Calculated properties

Calculations on Hf2FePdBi2 (I-42d) with r2SCAN yield an energy separation ΔE to the next valence band of 0.00 eV.
Calculations on Gd3InN (Pm-3m) with r2SCAN yield an imaginary part of the dielectric constant due to interband transitions at 3 eV of 11 and an imaginary part of the dielectric constant due to interband transitions at 5 eV of 7.4.